Simulation summary

| crystal | symmetry | theory | remark | result |
|---|---|---|---|---|
| RbAuO2 | Cmcm | r²SCAN | - | compression modulus 32 GPa |
| CrFeB2 | Pmc21 | r²SCAN | - | plasma frequency ωp 2.94 eV; root-mean-square Fermi velocity 2.58 ×10⁵ m/s; electrical resistivity times electron MFP 16.0 ×10⁻¹⁶ Ω m²; minimum plasma frequency 2.59 eV; largest principal value of ωp 3.11 eV; ρλ along the most favorable axis 13.9 ×10⁻¹⁶ Ω m² |
| H2 Np1 O6 Y1 | No. 2 | r²SCAN | - | energy above the convex hull 41 meV atom⁻¹; cohesive energy per atom 5.49 eV atom⁻¹; density 5.67 g cm⁻³; spin-orbit-corrected formation energy per atom -2.500 eV atom⁻¹ |
| Cu2F5 | P-1 | r²SCAN | - | stiffness matrix element C24 -1.7 GPa; stiffness matrix element C25 1.8 GPa; stiffness matrix element C26 -2.4 GPa; stiffness matrix element C34 -5.6 GPa; stiffness matrix element C35 -17.2 GPa; stiffness matrix element C36 5.1 GPa |
| Ag1 Al3 F12 K2 | No. 166 | r²SCAN+SOC | - | r2SCAN+SOC band gap 4.08 eV |
| F3 Fr1 K2 | No. 164 | r²SCAN | - | average electron effective mass 0.42 m_e |
| As1 Ni1 Ti1 | No. 62 | r²SCAN | - | shear modulus 72.1 GPa; modulus of elasticity 190 GPa; Poisson's coefficient ν 0.32; density 7.38 g cm⁻³; modulus of hydrostatic compression 177 GPa; universal anisotropy index A^U 0.19 |
| Mn1 Rb3 Sc3 Te8 | No. 166 | r²SCAN+rVV10 | - | magnetic moment 0.22 Bohr magnetons per atom |
| Np1 Rb2 S6 Tl3 | No. 12 | r²SCAN+rVV10 | - | energy above the convex hull 144 meV atom⁻¹; cohesive energy per atom 3.60 eV atom⁻¹; density 5.67 g cm⁻³; spin-orbit-corrected formation energy per atom -0.911 eV atom⁻¹ |
| Ca1 O4 V2 | No. 14 | r²SCAN+U | - | average electron effective mass 9.60 m_e |
| Y5CuGa4 | P4/mmm | r²SCAN | metallic, and in good metals electrons carry most of the heat | K/μ 2.08; longitudinal speed of sound 4.47 km s⁻¹; transverse acoustic velocity 2.42 km s⁻¹; average sound speed v_avg 2.70 km s⁻¹; characteristic Debye temperature Θ 285 K; minimal lattice thermal conductivity (k_min) 0.65 W m-1 K-1 |
| Al3 Co1 Sc2 | No. 194 | r²SCAN | - | average Bader charge of Sc 1.42 e; average Bader charge of Co -2.72 e; average Bader charge of Al -0.04 e |
| Ir5 Mo2 Pd1 | No. 38 | r²SCAN | - | imaginary part of the dielectric constant due to interband transitions at 0.5 eV 133; imaginary part of the dielectric constant due to interband transitions at 0.75 eV 72; imaginary part of the dielectric constant due to interband transitions at 1 eV 51; imaginary part of the dielectric constant due to interband transitions at 1.25 eV 42; imaginary part of the dielectric constant due to interband transitions at 1.5 eV 43; imaginary part of the dielectric constant due to interband transitions at 2 eV 43 |
| Cu1 Ga5 Se8 | No. 111 | r²SCAN | - | shortest Ga–Se bond length 2.39 angstrom; shortest Cu–Se bond length 2.41 angstrom |
| Au1 S2 Ti1 | No. 166 | r²SCAN | - | imaginary part of the dielectric constant due to interband transitions at 0.5 eV 0.46; imaginary part of the dielectric constant due to interband transitions at 0.75 eV 5.1; imaginary part of the dielectric constant due to interband transitions at 1 eV 7.9; imaginary part of the dielectric constant due to interband transitions at 1.25 eV 10; imaginary part of the dielectric constant due to interband transitions at 1.5 eV 11; imaginary part of the dielectric constant due to interband transitions at 2 eV 7.9 |
| Cs4 O5 Po1 | No. 79 | r²SCAN | - | energy above the convex hull 0.0 meV atom⁻¹; cohesive energy per atom 3.25 eV atom⁻¹; density 5.52 g cm⁻³; spin-orbit-corrected formation energy per atom -1.276 eV atom⁻¹ |
| Br4 I2 K2 Pt1 | No. 139 | r²SCAN+rVV10 | - | EFG tensor eigenvalue Vzz for K 0.30 ×10²¹ V/m²; η of the EFG at K 0.00; absolute value of eQV_zz/h at the potassium nucleus 0.433 MHz; highest zero-field quadrupole resonance frequency of the K nuclei 0.217 MHz; EFG tensor eigenvalue Vzz for I 79.3 ×10²¹ V/m²; η of the EFG at I 0.00 |
| Ga1 Ir2 Mg3 | No. 227 | r²SCAN | - | Ir 5d PDOS per atom integrated over occupied states 8.5; Ir 5d-band center vs. EF (occupied states) -2.44 eV; Ga 4s PDOS per atom integrated over occupied states 1.3; Ga 4s-band center vs. EF (occupied states) -7.38 eV; Ga 4p PDOS per atom integrated over occupied states 2.6; Ga 4p-band center vs. EF (occupied states) -4.26 eV |
| Pt5Sn | Cmmm | r²SCAN | - | DOS(EF) (with SOC) 0.70 per eV per atom |
| Ca3 Mn1 O4 | No. 65 | r²SCAN+U | - | site-averaged Mn spin moment (incl. induced contributions) 5 μB |
| As2 K2 O8 Zr1 | No. 147 | HSE06 | - | calculated Eg 6.20 eV |
| Co1 Rh1 V1 Zn1 | No. 99 | r²SCAN | - | mean V Bader volume 9.3 Å^3; mean Co Bader volume 13.0 Å^3; mean Rh Bader volume 16.8 Å^3; mean Zn Bader volume 11.6 Å^3 |
| Au4 Ca1 La1 Mg2 | No. 166 | r²SCAN | metallic, and in good metals electrons carry most of the heat | K/μ 2.35; longitudinal speed of sound 3.17 km s⁻¹; transverse acoustic velocity 1.65 km s⁻¹; average sound speed v_avg 1.85 km s⁻¹; characteristic Debye temperature Θ 195 K; minimal lattice thermal conductivity (k_min) 0.45 W m-1 K-1 |
| Pt1 Sn1 V6 | No. 200 | r²SCAN | - | largest sphere-integrated spin magnetisation 0.88 μB |
| Al1 Au1 Ca1 Ga1 | No. 12 | r²SCAN | - | compression modulus 77 GPa |
| FePdPtAu | P4mm | r²SCAN | - | Au 5d PDOS per atom integrated over occupied states 9.7; Au 5d-band center vs. EF (occupied states) -4.09 eV |
| NaLi3Ni4F12 | Im-3 | r²SCAN+U shifted to the HSE06 gap | - | refractive index extrapolated to infinite wavelength 1.49; high-frequency dielectric constant ε∞ 2.23; refractive index at 589 nm 1.50; Abbe value 70; direct-transition absorption onset at α = 1 × 10⁴ cm⁻¹ 6.56 eV; calculated offset of the absorption onset above the band gap 0.20 eV |
| Pd2 Sc1 Y1 | No. 123 | r²SCAN | - | EFG tensor eigenvalue Vzz for Pd -0.89 ×10²¹ V/m²; η of the EFG at Pd 0.00; absolute value of eQV_zz/h at the palladium nucleus 14.2 MHz; highest zero-field quadrupole resonance frequency of the Pd nuclei 4.25 MHz |
| Ir2 Si2 Sr1 | No. 129 | r²SCAN | - | spectral width of the hyperbolic regime 0.00 eV; average imaginary part of the interband relative permittivity (800–2500 nm) 37 |
| Cl6 Na1 V2 | No. 12 | r²SCAN+U | - | C_abs/V of a small sphere in water (400–700 nm) 1.3 μm²/μm³; C_abs/V of a small sphere in water (700–1350 nm) 0.29 μm²/μm³ |
| Br8 K2 Np1 Sn1 | No. 10 | r²SCAN+U | - | K 3p PDOS per atom integrated over occupied states 6.0; mean energy of the filled potassium 3p states measured from the valence band edge -12.83 eV; Np 6d PDOS per atom integrated over occupied states 2.2; Np 5f PDOS per atom integrated over occupied states 3.8; mean energy of the filled neptunium 5f states measured from the valence band edge -2.19 eV; Sn 5s PDOS per atom integrated over occupied states 1.9 |
| H6 Ir1 K4 | No. 229 | r²SCAN | - | imaginary part of the dielectric constant due to interband transitions at 0.5 eV 6.2; imaginary part of the dielectric constant due to interband transitions at 0.75 eV 4.1; imaginary part of the dielectric constant due to interband transitions at 1 eV 1.6; imaginary part of the dielectric constant due to interband transitions at 1.25 eV 0.82; imaginary part of the dielectric constant due to interband transitions at 1.5 eV 0.55; imaginary part of the dielectric constant due to interband transitions at 2 eV 0.43 |